amorphous Al2O3 surface with an OH density of 7.2 nm⁻², reaction C4H11Si* + H* → C4H10 + H2Si* at a full inhibitor layer of butylsilane (bound by SiH3(nBu) + H* → SiC4H11* + H2; 2.7 per nm²), simulation cell cross-section 1.11 nm²; transition-state theory on HSE06-D3(BJ)//r²SCAN+rVV10 (remark: r2SCAN+rVV10 missed its lab check on layers' densities and losses; one patch of a glass that a learned potential made; the slab has a lower form; with estimated vibrations); base-10 logarithm of the forward rate constant in s⁻¹ at 250 °C: -4.1
amorphous HfO2 surface with an OH density of 6.7 nm⁻², reaction C3H7O* → C3H6 + O* + H* at a full inhibitor layer of isopropanol (bound by iPrOH + OH* → C3H7O* + H2O; 5.0 per nm²), simulation cell cross-section 1.19 nm²; transition-state theory on rev-vdW-DF2//r²SCAN+rVV10 (remark: r2SCAN+rVV10 missed its lab check on layers' densities and losses; a lower path may exist; one patch of a glass that a learned potential made; with estimated vibrations); base-10 logarithm of the forward rate constant in s⁻¹ at 250 °C: -3.1